O5Sc2Se (P-1, No. 2) by HSE06 -> theoretical direct band gap 5.79 eV
BaBe5P4 (I-4, No. 82) by HSE06 -> theoretical direct band gap 1.39 eV